First-principles data

According to a mean-field microkinetic model on RPBE//rev-vdW-DF2 (worse than guessing on published processes), thermal ALD of Al3Sc on Al/Sc-terminated Al3Sc(111) from ScCp2Cl, then Al(C2H5)3 (doses: 10 Pa for 2 s then 100 Pa for 10 s, with 5 s purges) (remark: this model missed its lab check; the model has no sink for the precursor's carbon, so any that stays limits growth; no growth of Al3Sc; that may be false, as this functional puts deposition too far uphill; not yet steady) has a net Al atom uptake per ALD cycle at 300 °C of 0.00 atoms/nm², a net Sc atom uptake per ALD cycle at 300 °C of 0.00 atoms/nm², a net Al atom uptake per ALD cycle at 400 °C of 0.00 atoms/nm² and a net Sc atom uptake per ALD cycle at 400 °C of 0.00 atoms/nm². At the r2SCAN meta-GGA level, a Ga atom (neighbours O at 1.80, 1.83, 1.85 and 1.86 Å; nearest metal Ga at 2.99 Å; 3.25 Å from the defect) at an O vacancy (charge +1; the missing O was bonded to 3 Ga; nearest metals Ga at 1.9 Å, Ga at 2.2 Å, Ga at 2.3 Å, Ga at 3.3 Å and Ga at 3.4 Å) in amorphous Ga$_{2}$O$_{3}$ (remark: not checked against measurements; a learned potential made the glass; this method's Ga and In couplings were 30 to 70% too small in two measured radicals; the isotropic part lacks core polarization; this form is never the stable one in HSE06) shows a ⁶⁹Ga isotropic HFC constant of -15.5 MHz, a smallest-magnitude ⁶⁹Ga A-tensor principal value of -14.2 MHz, an intermediate-magnitude principal value of the ⁶⁹Ga hyperfine tensor of -16.1 MHz and a principal ⁶⁹Ga hyperfine coupling constant of largest magnitude of -16.3 MHz.